Computed values

crystal, system, method, remark, result
reaction O2* → 2 O* on Ru(10-15) precovered with 0.6 cymene per nm², "1.69 nm² cell, cymene: p-cymene", RPBE//rev-vdW-DF2, not checked against measurements; an adsorbed state may be short-lived; it may split as it lands; the search may have missed a lower arrangement of the layer, reaction energy with each species adsorbed separately -3.52 eV
CHCHCHC* → CCHCHC* + H* on the Al-terminated Ni2Al3(10-11) surface, -, RPBE//rev-vdW-DF2, not checked against measurements, reaction energy with each species adsorbed separately 0.46 eV
"a-Si2N2O (1.7 NH2 nm⁻², 3.4 OH nm⁻², 3.4 NH nm⁻²)", "etch step (*NH)2(*O)Si(OH) + H2O(g) → (*NH)(*O)Si(OH)2 + *NH2 (H2O breaking the Si-N back bond, with a neighbouring group of the surface as the proton's relay), site: Si, initial bonds: O 1.62 Å, O 1.66 Å, N 1.70 Å, N 1.73 Å, bond broken: 1.73 Å, cell area: 1.18 nm²", RPBE//r2SCAN+rVV10, "not checked against measurements; its edge-sharing tetrahedra may be unusually reactive; one patch of a glass that a learned potential made; one site of one small amorphous model; the surface is metastable, as it has a lower form", reaction energy ΔEr (product relative to isolated reactants) -0.03 eV
reaction AlH(Me-amd)* → Al(Me-amd)* + H* on Al/Ru-terminated RuAl(110), "Me-amd: N,N'-dimethylacetamidinate", r2SCAN+rVV10//rev-vdW-DF2, this method puts whole depositions too far uphill; the slab's lower magnetic state isn't used, reaction energy with each species adsorbed separately 0.14 eV
surface reaction Al(N(CH3)2)Cl2(ads) → AlCl2(ads) + N(CH3)2(ads) on the Al termination of NiAl(100), -, RPBE//rev-vdW-DF2, this method puts whole depositions too far uphill, reaction energy with each species adsorbed separately 0.13 eV
AlHCl2* dissociation to AlHCl* + Cl* on the (110) face of Al-terminated D0₂₃ (ZrAl3-type) ZrAl3, -, r2SCAN+rVV10//rev-vdW-DF2, this method puts whole depositions too far uphill, reaction energy with each species adsorbed separately 0.17 eV
reaction Si3H8* + Cl* -> SiH3SiH2SiH2* + HCl* on silicon-terminated CoSi2(111) precovered with 9.0 Cl/nm², slab area 1.12 × 10⁻¹⁴ cm² per cell, rev-vdW-DF2, "not checked against measurements; the surface itself rearranges; the layer rearranges into a higher form than its reference, and a lower one may exist; may include a further rebuilding of the surface", reaction energy with each species adsorbed separately 0.59 eV
"H loss from cyclo[C(CH3)N(CH3)SiHN(CH3)]* to the surface, giving cyclo[C(CH3)N(CH3)SiN(CH3)]* + H*, on Ni(111)", -, r2SCAN+rVV10//rev-vdW-DF2, not checked against measurements, reaction energy with each species adsorbed separately -0.51 eV